Q: What does r2SCAN+D3(BJ) give for neutral palladium on the zirconium site (PdZr) (13-fold site) in tetragonal Zr$_4$PdAg (P4/mmm, No. 123) (24-atom cell)?
A: The N(E) within ~0.4 eV of E$_F$ is 0.748 states/eV per atom.

Q: What does LDA give for AuBi2As (R3m)?
A: The N(E) within ~0.4 eV of E$_F$ is 0.435 states/eV per atom.

Task: estimate the GGA-PBEsol result for a neutral Ni-on-Al antisite in NiCu2Al4 (I4/mmm) (28-atom cell).
Answer: N(E) within ~0.4 eV of E$_F$ 0.328 states/eV per atom

Task: estimate the N12 result for neutral barium on the strontium site (BaSr) in hexagonal Ba$_3$Sr$_2$Al$_5$Sn (P-6m2, No. 187) (33-atom cell).
Answer: N(E) within ~0.4 eV of E$_F$ 0.527 states/eV per atom

Q: What does r2SCAN+SOC give for monoclinic ordered Sc$_2$S$_{0.5}$Se$_{2.5}$ (C2/m, No. 12) (remark: doubtful: the average over energy may be far from the value at the Fermi level itself, and can even change the other way)?
A: The N(E) within ~0.4 eV of E$_F$ is 0.111 states/eV per atom.

Task: estimate the GGA-PBEsol result for indium incorporated on the germanium sublattice (InGe) (site 2 of 3) in rhombohedral SnGe$_3$Si$_{10}$ (R3m, No. 160) (1 in 9).
Answer: N(E) within ~0.4 eV of E$_F$ 0.091 states/eV per atom

Task: estimate the r²SCAN result for tetragonal La$_2$Pd$_5$Ge$_2$ (P4/mmm, No. 123).
Answer: N(E) within ~0.4 eV of E$_F$ 0.451 states/eV per atom

Task: estimate the HSE result for a neutral Ni-on-S antisite (4-fold site) in Ni4AuS8 (F-43m) (26-atom cell).
Answer: N(E) within ~0.4 eV of E$_F$ 0.332 states/eV per atom

Task: estimate the GGA-PBEsol result for bismuth incorporated on the antimony sublattice (BiSb) in orthorhombic Zr$_5$Al$_2$Sb (Fmmm, No. 69) (1 in 4).
Answer: N(E) within ~0.4 eV of E$_F$ 1.100 states/eV per atom

Q: What does GGA-PBEsol give for hafnium incorporated on the scandium sublattice (HfSc) (site 1 of 2) in triclinic Sc$_8$CuC$_4$ (P-1, No. 2) (1 in 16) (remark: doubtful: it relaxed to a cell whose proportions differ from the given one's by over 8%)?
A: The N(E) within ~0.4 eV of E$_F$ is 0.804 states/eV per atom.

Q: What does LDA give for aluminum incorporated on the zinc sublattice (AlZn) (14-fold site) in monoclinic Cu$_4$Zn$_8$Sn (C2/m, No. 12) (1 in 16)?
A: The N(E) within ~0.4 eV of E$_F$ is 0.294 states/eV per atom.

Task: estimate the MS-B86bl result for Sb substituting for Pt in TiSnPt2Se8 (P-1) (1 in 4).
Answer: N(E) within ~0.4 eV of E$_F$ 0.242 states/eV per atom